low-density non-crystalline InGaZnO$_{4}$ (mass density 4.75 g/cm³), In atom (neighbours O at 2.06, 2.11, 2.13, 2.13 and 2.15 Å; nearest metal Ga at 3.10 Å; 2.54 Å from the defect) at an O vacancy (charge +1; the missing O was bonded to 3 In and 1 Ga; nearest metals In at 2.0 Å, In at 2.3 Å, In at 2.5 Å, Ga at 2.7 Å and Zn at 3.5 Å) by r2SCAN (remark: not checked against measurements; a learned potential made the glass; this method's Ga and In couplings were 30 to 70% too small in two measured radicals; the isotropic part lacks core polarization; this form is never the stable one in HSE06) -> Fermi contact term for ¹¹⁵In 58.3 MHz, smallest-magnitude principal value of the ¹¹⁵In hyperfine tensor 56.1 MHz, principal ¹¹⁵In hyperfine coupling constant of intermediate magnitude 56.6 MHz, principal hyperfine parameter A$_{ii}$ of ¹¹⁵In (largest in magnitude) 62.2 MHz